HfO4Si (F-43m), using the TiSiO4 cell parameters by SCAN → theoretical smallest direct gap 5.416 eV
NbAl5 (P6322), +1.6% uniaxial strain along [0001] by optB88-vdW → volume 16.8 Å³ per atom
Si2Sn (Fm-3m) by MACE-MPA-0 (machine-learned potential) → volume 22.4 Å³ per atom
InSn (P6_3/mmc) by revPBE (remark: doubtful: the k-mesh, or the interpolation on it, may be too coarse) → density of states within about 0.2 eV of the Fermi level 0.545 states/eV per atom, mean Fermi velocity 10.86 10⁵ m/s
CrI3, 2D sheet by LDA → ionization potential 5.77 eV
CrHf2N3 (C2/m), ordered variant in C2/m by MACE-MPA-0 (machine-learned potential) → formation energy -1.31 eV per atom
AgCl2Li (R-3m), -2% [0001] uniaxial strain by r2SCAN → volume 19.1 Å³ per atom
Hf2O5Rb2 (P4/mmm) by MACE-MPA-0 (machine-learned potential) → volume 16.9 Å³ per atom
ordered Sn0.5Ge0.5Se2 (Cmmm) by rSCAN → density of states within about 0.2 eV of the Fermi level 0.358 states/eV per atom
ordered Sn0.25Si0.75 (P-4m2) by GFN1-xTB (tight binding) → lowest optical phonon at the zone centre (negative if imaginary) 74.04 cm⁻¹
BN2Sb (P-3m1), +3% [0001] uniaxial strain by LDA (remark: doubtful) → mean electron effective mass 0.56 electron masses
CNb2Si (P4/mmm), (001)-plane biaxial strain: +2% by PBE → density of states within about 0.2 eV of the Fermi level 0.552 states/eV per atom, mean Fermi velocity 5.456 10⁵ m/s, energy relative to the unstrained cell 15.96 meV/atom, mean in-plane stress, positive in tension 8.726 GPa